Simulation summary

ZrPd2 (Fddd) by PBEsol → density of states within about 0.2 eV of the Fermi energy 0.366 states/eV per atom, G_VRH 26.72 GPa, isotropic Young's modulus in the Voigt–Reuss–Hill (VRH) scheme 76.36 GPa, direction-averaged Drude plasma frequency 2.753 eV, directionally averaged resistivity–mean free path product 30.33 10⁻¹⁶ Ω m², Poisson's ratio νH in the Hill approximation 0.429
ZrNbGe2Sb2 (P4mm) by MACE-MPA-0 (machine-learned potential) → G_VRH 90.51 GPa, isotropic Young's modulus in the Voigt–Reuss–Hill (VRH) scheme 224.4 GPa, second-order elastic constant C11 242.1 GPa, second-order elastic constant C12 102.5 GPa, second-order elastic constant C13 88.79 GPa, second-order elastic constant C33 249.2 GPa
Zr2WMo3 (R-3m) by EAM (force field) → G_VRH 91.73 GPa, isotropic Young's modulus in the Voigt–Reuss–Hill (VRH) scheme 241.6 GPa, second-order elastic constant C11 337.2 GPa, second-order elastic constant C12 157.9 GPa, second-order elastic constant C13 161.1 GPa, second-order elastic constant C33 347.9 GPa
Ca3GeO (Imma), (001) plane strained biaxially by +1.5% by r²SCAN → strain energy 4.145 meV per atom, ⟨σ∥⟩ (tension positive) 2.067 GPa